Formula; Symmetry; System; Theory; Remark; Result
clean (111) surface of iridium; -; reaction aniline → NHPh* + H* (by N-H scission), 1.02 nm² cell, gas at 10 Pa; transition-state theory on rev-vdW-DF2//r²SCAN+rVV10; "this method missed its lab check on sticking probabilities; assumes that the H is carried off"; "log10 of the net turnover frequency in s⁻¹ at 150 °C, neglecting competing reactions 3.7; log10 of the net turnover frequency in s⁻¹ at 250 °C, neglecting competing reactions 4.4; log10 of the net turnover frequency in s⁻¹ at 350 °C, neglecting competing reactions 4.3; log10 of the net turnover frequency in s⁻¹ at 450 °C, neglecting competing reactions 4.3"
beta-gallium oxide; -; point defect In_Ga, octahedral Ga site, neutral, 1e20 defects/cm³, axes b < c < a; PBEsol (partly with r²SCAN force constants) + T-matrix and Boltzmann transport; the same calculation in r2SCAN missed its lab check; "lattice thermal conductivity κ_lat in the [100] direction at 300 K 11.7 W/m-K; κph (∥ b, T = 300 K) 19.4 W/m-K; lattice thermal conductivity κL along c* at 300 K 15.2 W/m-K"
gas-phase reaction ZrCl(NMe2)3 → ZrCl(NMe2)2 + NMe2; -; -; a collision-limit estimate on r²SCAN-D4//PBE0-D3(BJ); not checked against measurements; "upper limit of log10 k∞ (k∞ in s⁻¹) at 200 °C -18.8; upper limit of log10 k∞ (k∞ in s⁻¹) at 300 °C -12.0; upper limit of log10 k∞ (k∞ in s⁻¹) at 400 °C -7.3"
hydroxylated monoclinic HfO2(-111), with 2.3 terminal OH and 2.3 bridging OH per nm²; -; "C atom (bonded to H and 2 N; C-N 1.33 to 1.34 Å) of intact adsorbed 1,2,4-triazole, coverage 0.76 per nm²"; r²SCAN ΔSCF on r²SCAN+rVV10 geometries; its lab check passed, but had no case like this; binding energy Eb of the carbon 1s level with respect to the vacuum level of the surface without adsorbates (calibrated to one measured line) 291.63 eV
outward diffusion of N at the Al-terminated θ-CuAl2(001) surface; -; 1.4 N atoms/nm², from its most stable site up to 2.15 Å deep to that on the surface; rev-vdW-DF2 + harmonic transition-state theory; not checked against measurements; "log₁₀[k(200 °C)/s⁻¹] 5.0; log₁₀[k(300 °C)/s⁻¹] 6.4; log₁₀[k(400 °C)/s⁻¹] 7.4"
SiH4 on unpassivated, bare Al(111); -; coverage 0.91 per nm², intact; r²SCAN+rVV10; some Bader basins are ill defined; Bader net charge on the adsorbed molecule or its fragments -0.04 e
HfCp(NMe2)3 adsorbed on bare TiN(100); -; coverage 0.86 per nm², intact; vdW-DF2; the same calculation in r2SCAN+rVV10 missed its lab check; adsorption energy E_ads (negative = exothermic) -1.11 eV
vapor-phase conversion of Ir(CH2CHCH2)(CO)3 into IrH(CH2CHCH2)Cl(CO)3 via HCl oxidative addition; -; -; ωB97M-V//ωB97X-D3(BJ); -; "Eckart tunnelling factor κ at 100 °C for the highest TS 1.4; Eckart tunnelling factor κ at 200 °C for the highest TS 1.2; Eckart tunnelling factor κ at 300 °C for the highest TS 1.1; Eckart tunnelling factor κ at 400 °C for the highest TS 1.1"
amorphous WO3 with 4.1 OH/nm² (model of the native oxide on W); -; "reaction Ru(tmm)(CO)3 → Ru(tmm)(CO)2* + CO (Ru(tmm)(CO)3 = tricarbonyl(trimethylenemethane)ruthenium) at a full inhibitor layer of butylphosphonic acid (bound by BuPO3H2 + OH* → PC4H10O3* + H2O; 1.4 per nm²), less one molecule per cell,, 1.46 nm² cell, gas at 10 Pa"; transition-state theory on r²SCAN+rVV10; "not checked against measurements; an unconfirmed saddle; one patch of a glass that a learned potential made; with estimated vibrations"; "log10 of the net turnover frequency in s⁻¹ at 150 °C, neglecting competing reactions -11.5; log10 of the net turnover frequency in s⁻¹ at 250 °C, neglecting competing reactions -9.4; log10 of the net turnover frequency in s⁻¹ at 350 °C, neglecting competing reactions -8.0"
dissociation of Rh(C2H4)⁺ into Rh⁺ and C2H4 in the gas phase; -; -; ωB97M-V//ωB97X-D3(BJ); "not checked against measurements; an atom's spin-orbit lowering may be too small"; dissociation energy (T = 0 K) 1.91 eV
the aqueous equilibrium [Si(C3H2O4)(C3H3O4)(OH)(H2O)2] ⇌ [Si(C3H2O4)2(OH)(H2O)]⁻ + H2O + H⁺; -; ligand, in any protonation state: malonate; PBE0-D3(BJ)/SMD//B3LYP-D4 with 12 explicit outer waters; "the same calculation in ωB97M-V/SMD missed its lab check; the method's mean absolute error on like measurements is 2.2 log units"; pK_a at 25 °C -4.7
the reaction Al(N(CH3)2)(Cp)* → Al(Cp)* + N(CH3)2* on Al-terminated Al3Ti(110); -; -; optB88-vdW//rev-vdW-DF2; the same calculation in rev-vdW-DF2 missed its lab check; reaction barrier measured from the adsorbed reactant 0.95 eV
α-quartz silica; P3221, trigonal; point defect Be_Si, charge -1, spin 1/2, about C1 symmetry, nucleus: O with 2 Si at 1.62 Å, 2.66 Å from the atom with the most spin; DFT-HSE06; -; p contribution to the site's PAW-sphere spin magnetisation 0.009 electrons
gaseous Cu(acac)(PH3)⁺; -; cation of: (acetylacetonato)(phosphine)copper; ωB97M-V//ωB97X-D3(BJ); -; spin multiplicity of the ground state 2
electron-attachment-induced fragmentation of vapor-phase IrH2F2 into IrHF2⁻ and neutral H; -; -; CCSD(T)//ωB97X-D3(BJ); not checked against measurements; reaction threshold energy from thermochemistry at 0 K 0.10 eV
lithium niobate; R3c, rhombohedral; LiNbO3-type structure, in tension along [10-10], other stresses relaxed; DFT-PBEsol; "not checked against measurements; the functionals may not fail in the same way"; engineering strain corresponding to the ideal tensile strength 8.8 %
diamond cubic Si; Fd-3m; C on Si's site next to a vacancy of Si, net spin 0 μB at charge 0 and 1 μB at charge -1; r²SCAN + one-dimensional multiphonon theory with HSE06 coupling; "the spin is unsure; may be a broken-symmetry spin state; from an extrapolated curve; other routes probably dominate; such values missed their lab check badly, and real capture can be far faster"; direct multiphonon-emission cross section for valence-band hole capture at 300 K, q = -1 1.3e-16 cm²
AlAs grown pseudomorphically on GaAs(001); -; "Al atom (bonded to 4 As at 2.45 to 2.46 Å; 0.7 Å into the AlAs from the interface) in a stack"; r²SCAN ΔSCF on HSE06 geometries; "atoms' shifts narrowly missed their lab check; one small model of the interface; the frozen core made Al's shifts 12% off in test molecules"; Al 2p core-electron binding energy shift (ΔCEBE), with the AlAs interior average set to zero -0.10 eV
DB_Si (Ge2Si back-bond configuration) near the Si0.75Ge0.25(001)/SiO2/HfO2 interface (Si0.75Ge0.25 at the in-plane lattice constant of Si); -; 0.6 Å into the Si0.75Ge0.25 from interface 4, the lower (001) face of Si0.75Ge0.25 against SiO2, total charge 0, reaction: Si• + HCl → Si-Cl + H; DFT-r2SCAN; "one path at one site in one model; a route with other bond changes is lower; the released atom ends up bonded, not free; only H's modes are counted; not checked against measurements"; "ZPE(TS) − ZPE(initial state), H isotope -0.125 eV; zero-point correction to the forward migration or reaction barrier for ²H -0.088 eV; zero-point correction to the reverse barrier with hydrogen -0.088 eV; ZPVE correction to the reverse reaction barrier with D -0.062 eV; reaction ZPE change, products minus reactants, with ¹H -0.037 eV; reaction-energy shift from zero-point motion for ²H -0.026 eV"
RuAl; Pm-3m; Li migration by the vacancy mechanism, on Al's site, paired with a vacancy of Al; DFT-r2SCAN; a structure wasn't relaxed in its final electronic state; "Bader charge on Li in the most stable configuration 0.83 e; magnetic moment of the lithium atom in the minimum-energy configuration 0.0 μ_B; ground-state relaxation volume -2.4 Å^3; d_min(Li-Ru) in the lowest-energy configuration 2.55 Å; d_min(Li-Al) in the lowest-energy configuration 2.93 Å"
bare Pt(111); -; one impact of a neutral 6.8 eV Xe atom, incident at 30° from the normal, on a line that passes 1.27 Å from Pt at the top and 1.59 Å from Pt at the top, slab at 0 K, depths below the host's highest atom, negative above it; r²SCAN molecular dynamics; one trajectory, not a mean; substrate kinetic energy Ek at 378.9 fs 2.14 eV
clean (0001) surface of ruthenium; -; "trichloro(cyclopentadienyl)hafnium adsorbed on a full inhibitor layer of aniline (bound by aniline → C6H6N* + ½ H2; 1.9 per nm²), 1.57 nm² cell"; rev-vdW-DF2//r²SCAN+rVV10; not checked against measurements; E_ads of the molecule (negative = bound) -2.15 eV
fourth transition state in the aqueous cleavage of the Si-O bond of Si(NH2)(OH)2-OSiH3 (a cluster model of silicon oxynitride) by HF; -; "3 further explicit waters, etchant at 1 mol/L, associative path; at this point: Si-O breaks"; ωB97M-V/SMD//B3LYP-D4; -; "Wiberg bond order (WBO) of the silicon–oxygen bond to the leaving group 0.21; charge of the central Si in Knizia's intrinsic atomic orbital scheme 1.87 e; partial charge on the leaving oxygen from intrinsic atomic orbital analysis -0.87 e"
niobium arsenide; I41md, tetragonal; free-standing wire, 0.44 nm across and running along [100],, 3 atoms per repeat, as NbAs2; DFT-r2SCAN; magnetic here, unlike the bulk, perhaps spuriously; Fermi-level DOS per atom 0.632 states/(eV atom)